| crystal | space group | theory | theoretical band gap Eg [eV] |
|---|---|---|---|
| trigonal KAg2TlSe2 | P-3m1 | PBEsol | 0.00 |